First-principles data

formula; space group; case; theory; remark; result
LaYGe3; Cmcm; -; HISS; -; density of states within about 0.2 eV of the Fermi level 0.420 states/eV per atom
La3RuIn; -; slab cut parallel to the (10-10) plane, ~13 Å thick, indexed on the ordered crystal's axes, outermost La replaced by Y; BLYP; -; density of states within about 0.2 eV of the Fermi level 0.854 states/eV per atom
Ba2InTe4; P21/m; (100) surface, 7.8 Å film; HISS; -; density of states within about 0.2 eV of the Fermi level 0.071 states/eV per atom
(100)-oriented LaSc2Al2 surface; P4/mbm; 4.3 Å thick; HISS+SOC; -; density of states within about 0.2 eV of the Fermi level 0.916 states/eV per atom
MoFe4; I4/m; -; r2SCAN; doubtful; "density of states within about 0.2 eV of the Fermi level 0.529 states/eV per atom; spin polarisation near the Fermi level 7.80 %; largest spin moment on one atom 2.575 μB"
(11-20)-oriented CrWCN surface; P3m1; 5.6 Å thick; PBEsol; -; density of states within about 0.2 eV of the Fermi level 0.555 states/eV per atom
Ti4N3; I4/mmm; (100) surface, 6.3 Å film; HSE06; -; density of states within about 0.2 eV of the Fermi level 0.352 states/eV per atom
(100)-oriented Pd4Ag3Ga surface; I4/mmm; 4.2 Å thick; HSEsol; -; density of states within about 0.2 eV of the Fermi level 0.112 states/eV per atom
(100)-oriented WCrB surface; Immm; 6.1 Å thick; HSE06; -; density of states within about 0.2 eV of the Fermi level 0.560 states/eV per atom
(110)-oriented Ca3Pd2As4 surface; C2/m; 8.1 Å thick; optB88-vdW; -; density of states within about 0.2 eV of the Fermi level 0.380 states/eV per atom
(100)-oriented Cu8Ge surface; I4/mmm; 7.6 Å thick; HSE06; -; density of states within about 0.2 eV of the Fermi level 0.290 states/eV per atom
CuAl8; -; (100) film, about 8 Å thick ({110} on the underlying cubic axes), with Ti for the outermost Al; HSE06; -; density of states within about 0.2 eV of the Fermi level 0.463 states/eV per atom
TiAuCuIn; F-43m; -; PBEsol; -; "density of states within about 0.2 eV of the Fermi level 0.554 states/eV per atom; mean Fermi velocity 3.792 10⁵ m/s; shear modulus (Hill average) 29.38 GPa; Young's modulus (Hill average) 82.39 GPa; elastic constant C11 147.9 GPa; elastic constant C12 136.8 GPa"
(110)-oriented ZrCu2Ga surface; Fm-3m; 8.7 Å thick; r2SCAN+SOC; -; density of states within about 0.2 eV of the Fermi level 0.404 states/eV per atom
(110)-oriented TiFeCoGa surface; F-43m; 4.1 Å thick; r2SCAN+SOC; doubtful; "density of states within about 0.2 eV of the Fermi level 0.782 states/eV per atom; largest spin moment on one atom 2.321 μB; largest orbital moment on one atom, in size 0.059 μB"
(100)-oriented Ti3MoGa2 surface; Cmmm; 8.5 Å thick; r2SCAN; -; density of states within about 0.2 eV of the Fermi level 0.952 states/eV per atom
V; Im-3m; (10-11) surface, 10.2 Å film; TM; -; density of states within about 0.2 eV of the Fermi level 1.617 states/eV per atom
Hf6In2N; P-3m1; -; vdW-DF3-opt2; -; density of states within about 0.2 eV of the Fermi level 0.997 states/eV per atom
(101)-oriented ZrTiAg surface; P4/nmm; 9.7 Å thick; r2SCAN+D3(BJ)-ATM; -; density of states within about 0.2 eV of the Fermi level 1.173 states/eV per atom
(010)-oriented CaPdNiAl5 surface; Imm2; 10.9 Å thick; r2SCAN; -; density of states within about 0.2 eV of the Fermi level 0.438 states/eV per atom
(110)-oriented Y5RhPd4 surface; P4/mmm; 7.3 Å thick; PBEsol; -; density of states within about 0.2 eV of the Fermi level 0.631 states/eV per atom
MnAu8Cu2; -; (110) film, about 8 Å thick (on the ordered crystal's own axes), with Hg for the outermost Au; HSE06; -; "density of states within about 0.2 eV of the Fermi level 0.284 states/eV per atom; largest spin moment on one atom 4.535 μB"
ZrNi4P2; P42/mnm; (001) surface, 7.1 Å film; PBEsol; -; density of states within about 0.2 eV of the Fermi level 0.766 states/eV per atom
La2RhAl4Ge2; I4/mmm; (100) surface, 6.4 Å film; PBEsol; -; density of states within about 0.2 eV of the Fermi level 0.560 states/eV per atom